Calculated properties

At the MACE-MPA-0+D3(BJ) (machine-learned potential) level, a nanosheet of HfPtSSe3 (Pm) (number of layers: 1) shows a formation energy of -0.70 eV/atom.

According to SevenNet-l3i5 (machine-learned potential), half-Heusler NiMnSb has a formation energy of -0.24 eV/atom.

According to PBE+D3(BJ), Cd6S5Te (P3m1) has a formation energy of -0.61 eV/atom.

According to GGA-PBEsol, the titanium tungsten silicide TiWSi4 (F222) has a formation energy of -0.54 eV/atom.

According to PET-OMat-S+D3(BJ) (machine-learned potential), Y2ZnS4 thiospinel has a formation energy of -1.80 eV/atom.

According to optB88-vdW, the tantalum gold sulfide Ta5AuS (F-43m) (remark: doubtful: it includes the strain energy of another functional's geometry) has a formation energy of -0.36 eV/atom.

According to TPSS, Al4N3As (Amm2) (remark: doubtful: it includes the strain energy of another functional's geometry) has a formation energy of -0.84 eV/atom.

At the GGA-PBE level, the hafnium titanium nitride HfTiN (Pmn2_1) (remark: doubtful: it includes the strain energy of another functional's geometry) shows a formation energy of -1.24 eV/atom.